Computed values

adlayer of MoCp on Si-terminated hexagonal MoSi2(10-11), slab area 1.07 × 10⁻¹⁴ cm² per cell / optB88-vdW//rev-vdW-DF2 (remark: not checked against measurements; the surface itself rearranges; at best metastable in rev-vdW-DF2) / E_form per adsorbate (mean, 3.7 nm⁻², reference states Mo(s), CH4(g), H2(g)): 4.60 eV
an adlayer of CH2CHCH2 on Si-terminated NiSi2(111), 1.15 nm² cell / r2SCAN+rVV10//rev-vdW-DF2 (remark: not checked against measurements; the surface itself rearranges; a forced packing, past saturation) / mean formation energy per adsorbate at 8.7 per nm², against CH4(g) and H2(g): 3.56 eV / mean formation energy per adsorbate at 9.5 per nm², against CH4(g) and H2(g): 4.04 eV
an adlayer of atomic Br on Al-terminated Al3Ti(110), 1.4 nm² cell / RPBE//rev-vdW-DF2 (remark: not checked against measurements; lies above a mixture of thinner and denser layers in rev-vdW-DF2) / integral formation energy per adsorbate at 5.7 nm⁻², referred to gaseous Br2: -1.55 eV
EtCp-covered NiSi(111) with Ni/Si termination, slab area 1.16 × 10⁻¹⁴ cm² per cell / r2SCAN+rVV10//rev-vdW-DF2 (remark: not checked against measurements) / mean formation energy per adsorbate at 0.9 per nm², against CH4(g) and H2(g): 5.80 eV / mean formation energy per adsorbate at 1.7 per nm², against CH4(g) and H2(g): 5.89 eV / mean formation energy per adsorbate at 2.6 per nm², against CH4(g) and H2(g): 5.94 eV / mean formation energy per adsorbate at 3.5 per nm², against CH4(g) and H2(g): 6.65 eV / mean formation energy per adsorbate at 4.3 per nm², against CH4(g) and H2(g): 7.22 eV
CH3C(ads) layer on Mo2N(001) (β phase, Mo/N-term.), slab area 1.08 × 10⁻¹⁴ cm² per cell / RPBE//rev-vdW-DF2 (remark: not checked against measurements; a forced packing, past saturation) / mean formation energy per adsorbate at 10.2 per nm², against CH4(g) and H2(g): 3.26 eV
O-covered Cu(111) surface (atomic O adlayer), slab area 0.9 × 10⁻¹⁴ cm² per cell / RPBE//rev-vdW-DF2 (remark: the surface itself rearranges; at best metastable in rev-vdW-DF2; may be far too high, as forms that rebuild the surface were set aside) / integral formation energy per adsorbate at 10.0 nm⁻², referred to gaseous O2: -0.88 eV / integral formation energy per adsorbate at 13.3 nm⁻², referred to gaseous O2: -0.08 eV
adsorbed layer of C atoms on Al-terminated theta-CuAl2(001), slab area 1.46 × 10⁻¹⁴ cm² per cell / RPBE//rev-vdW-DF2 (remark: not checked against measurements; the surface itself rearranges; lies above a mixture of thinner and denser layers in rev-vdW-DF2) / mean formation energy per adsorbate at 5.5 per nm², against CH4(g) and H2(g): 2.28 eV
P-covered Rh(111) surface (atomic P adlayer), slab area 1.01 × 10⁻¹⁴ cm² per cell / optB88-vdW//rev-vdW-DF2 (remark: the surface itself rearranges) / mean formation energy per adsorbate at 19.9 per nm², against PH3(g) and H2(g): -0.64 eV
an adlayer of Cp on Ru(10-15), 1.69 nm² cell / rev-vdW-DF2 (remark: not checked against measurements) / mean formation energy per adsorbate at 4.1 per nm², against CH4(g) and H2(g): 4.40 eV
Si-terminated C49-TiSi2(021) (lattice parameters a < c < b) covered with atomic titanium, slab area 1.36 × 10⁻¹⁴ cm² per cell / r2SCAN+rVV10//rev-vdW-DF2 (remark: not checked against measurements; the surface itself rearranges) / E_form per adsorbate (mean, 5.2 nm⁻², μ_Ti = bulk Ti): -0.27 eV
CN/IrSi(011), Si-terminated (axes b < a < c), slab area 1.57 × 10⁻¹⁴ cm² per cell / RPBE//rev-vdW-DF2 (remark: not checked against measurements; the surface itself rearranges; at best metastable in rev-vdW-DF2) / Ē_f per adsorbate (θ = 12.7 nm⁻², zero of energy: CH4(g), NH3(g), H2(g)): 3.79 eV
adlayer of MoCp on Si-terminated Mo3Si(110), slab area 1.35 × 10⁻¹⁴ cm² per cell / rev-vdW-DF2 (remark: not checked against measurements; at best metastable in rev-vdW-DF2; lies above a mixture of thinner and denser layers in rev-vdW-DF2) / E_form per adsorbate (mean, 3.7 nm⁻², reference states Mo(s), CH4(g), H2(g)): 5.09 eV